First-principles data

Crystal & Case & Functional & Remark & Surface excess energy per unit area relative to the parent crystal and gaseous HF at 0 K, averaged over both sides [J/m2] & E_form from bulk monoclinic P21/c and free molecular HF at 0 K [meV per cation] \\
\hline
slab model of the orthorhombic Pca21 ZrO2 (001) surface (free-standing, 6 cation layers) & polar axis c, with 1 HF taken up on each face per 27 Å² cell, faces named by its polarization as cut & PBEsol on r2SCAN+rVV10 geometries & not checked against measurements; the film left that phase as it relaxed, and what it became depends on the search & 0.039 & 63.1 \\